DFT results

1. α-cristobalite SiO2(101) with 4.9 single silanols per nm², reaction O-B(OEt)2* + H2O → O-B(OH)(OEt)* + EtOH (co-reactant's ligand exchange; following O-H* + B(OEt)3 → O-B(OEt)2* + EtOH; the grafted B is bonded to one O of the surface), 1.63 nm² cell: transition-state theory on HSE06-D3(BJ)//r2SCAN+rVV10 (remark: r2SCAN+rVV10 missed its lab check on barriers; the products lie above the transition state) log10 of the gas-surface reaction rate per available site (s⁻¹) at a reactant partial pressure of 1 Torr and 100 °C 0.2, log10 of the gas-surface reaction rate per available site (s⁻¹) at a reactant partial pressure of 1 Torr and 200 °C 0.3, log10 of the gas-surface reaction rate per available site (s⁻¹) at a reactant partial pressure of 1 Torr and 300 °C 0.3, log10 of the gas-surface reaction rate per available site (s⁻¹) at a reactant partial pressure of 1 Torr and 400 °C 0.4, log10 of the rate constant (s⁻¹) for reaction from the adsorbed state at 100 °C 2.7, log10 of the rate constant (s⁻¹) for reaction from the adsorbed state at 200 °C 4.6